Calculated properties

formula & system & functional & remark & result \\
\hline
gaseous Ir(OAc)2⁺ & triplet, cation of: bis(acetato)iridium & ωB97M-V//ωB97X-D3(BJ) & the singlet is spin-contaminated, so the true gap is probably about twice this & singlet energy relative to the triplet (without ZPE) 0.30 eV \\
the aqueous cleavage of the Si-Cl bond of Si(SiH3)3-Cl (a cluster model of silicon after a halogen's etch) by F⁻ & 1 further explicit water, etchant at 1 mol/L, associative path & LC-ωPBE-D3(BJ)/SMD//B3LYP-D4 & this method missed its lab check; rough, as its top isn't a saddle; with so few waters the separated reactants lie too high, so the etchant seems too reactive & Gibbs free energy barrier at 25 °C (largest rise from the reactants or any preceding minimum) 40.6 kJ/mol; decadic logarithm of the Eyring–Polanyi rate per bond in s⁻¹ at 25 °C with etchant at 1 mol dm⁻³ 5.7 \\
gas-phase dissociative electron attachment e⁻ + SiCpH3 → SiCpH2 + H⁻ & - & r2SCAN-D4//ωB97X-D3(BJ) & not checked against measurements & thermodynamic threshold (T = 0 K) 3.00 eV \\
O-vacancy defect in a-In-Ga-Zn-O of metal composition In:Ga:Zn = 3:2:1 (atomic) & mean over sites & DD-PBE0 + transition-state theory with r2SCAN prefactors & a learned potential made the glass; not checked against measurements; only 14 of 32 sites gave a value; in r2SCAN it would probably ionise first at most sites; a larger cell would probably lower r2SCAN's barrier at most sites & common logarithm of the vacancy jump frequency in s⁻¹ over the lowest barrier, charge state 0, at 100 °C -7.2; common logarithm of the vacancy jump frequency in s⁻¹ over the lowest barrier, charge state 0, at 250 °C -1.2; common logarithm of the vacancy jump frequency in s⁻¹ over the lowest barrier, charge state 0, at 400 °C 2.1 \\
tetragonal (P42/nmc) ZrO2 with Lu on 12.5% of the cation sites and Ta on 12.5% of the cation sites & stress-free, one quasi-random Zr24Lu4Ta4O64 cell & DFT-HSE06 & not checked against measurements & pseudocubic short-axis length 5.090 Å; intermediate pseudocubic lattice constant 5.105 Å; longest cell edge in the pseudocubic setting 5.196 Å \\
non-crystalline AlOF & reaction Al* + 3 F* + 2 HI(g) → Al vacancy + AlFI2(g) + 2 HF(g) at a top Al atom (originally bonded to 4 F and 2 O), in a rebuilt form of the surface, 1.39 nm² cell & r2SCAN+rVV10 & this method missed its lab check on which materials etch; one site of one small amorphous model & energy change of the overall reaction per etched atom 6.23 eV \\
Si$_{3}$N$_{4}$ & Si recoil, β-Si3N4 structure, bonded to 4 N, 182-atom cell at 0 K, kicked about 3° off the line of one of its bonds, towards that neighbour, 3° from pointing at a bonded neighbour, 90° from the c axis, on a line that passes 0.1 Å from the N atom 1.7 Å ahead, one trajectory after a recoil of 22.6 eV & r2SCAN molecular dynamics & - & recoil atom kinetic energy after 3.61 fs 16.55 eV; recoil atom kinetic energy after 5.45 fs 8.56 eV; recoil atom kinetic energy after 7.47 fs 2.62 eV; recoil atom kinetic energy after 10.97 fs 0.40 eV; recoil atom kinetic energy after 16.29 fs 0.12 eV; recoil atom kinetic energy after 24.18 fs 0.78 eV \\
a stack of GeO2 on Ge(111) & interface 2 & TASK & one small model of the interface; the same calculation in HSE06 missed its lab check & VBM difference, Ge minus amorphous GeO$_{2}$ 3.11 eV; conduction band minimum of amorphous GeO$_{2}$ relative to the Ge conduction band minimum 1.39 eV \\